When hexagonal HfCo₆As₄ (space group P6̄m2) is calculated with HSE, the density of states N(E) averaged over approximately EF ± 0.4 eV is 0.444 states/eV per atom. We ran r2SCAN+D3(BJ) on tellurium at the iodine position (next to 1 Bi, 4 I, 4 O and 4 Y) in a sheet of YBiO₂I₂ (1/8 substitution) (remark: doubtful) and found that its total spin moment per cell is 0.333 Bohr magnetons and its largest single-site spin moment (m_max) is 0.207 Bohr magnetons. When a neutral Ta-on-Sn antisite (site 2 of 2) in Ta2Sn3Se10 (space group P-3m1) (45-atom cell, from the pure elements) is calculated with PET-OMat-S (machine-learned potential) (remark: doubtful: it includes the strain energy of another functional's geometry), the energy of formation is -1.19 eV. When Te substituting for Br (next to 2 Ca and 1 Mn) in a sheet of Ca2MnBr6 (1 in 18) is calculated with GGA-PBEsol, the calculated width of the largest electronic gap close to EF is 0.771 eV and the calculated gap between the highest occupied and lowest unoccupied levels is 0.606 eV. When Sb2Ge2O7 (space group C2/m) is calculated with SG4, the volume is 13.3 Å³ per atom. When rhombohedral KRuS₃ (space group R3̄m) is calculated with B3PW91 (remark: doubtful), the calculated E_gap is 0.52 eV. We ran GGA-PBEsol on arsenic at the copper position in stannite CZTS (1/10 substitution) and found that its calculated width of the largest electronic gap close to EF is 0.235 eV and its calculated gap between the highest occupied and lowest unoccupied levels is 0.235 eV. We ran DFT-LDA on D022 titanium trialuminide and found that its density of states N(E) averaged over approximately EF ± 0.4 eV is 0.456 states/eV per atom.